Si, Ta(i), charge +1, spin 1, about C3v symmetry, nucleus: Ta with 10 Si at 2.44 to 2.81 Å, part of the defect and with the most spin; PBEsol on HSE06 geometries (remark: transition-metal guests' couplings missed their lab check; the ground state is unsure; sensitive to the k-mesh; much of the isotropic part may be the PAW potential's error; the PAW potential made test molecules' isotropic parts too large; the orbital term is left out, and may be large; the isotropic part lacks core polarization); isotropic ¹⁸¹Ta hyperfine coupling a: -36.0 MHz
beta-Si3N4, Ta(Si), charge 0, spin 1/2, about Cs symmetry, nucleus: Ta with 5 N at 1.94 to 2.73 Å, part of the defect and with the most spin; HSE06 (remark: transition-metal guests' couplings missed their lab check; much of the isotropic part may be the PAW potential's error; the PAW potential made test molecules' isotropic parts too large; the orbital term is left out, and may be large; the isotropic part lacks core polarization; in a test radical the isotropic part was over 25% off the all-electron value); isotropic ¹⁸¹Ta hyperfine coupling a: -248 MHz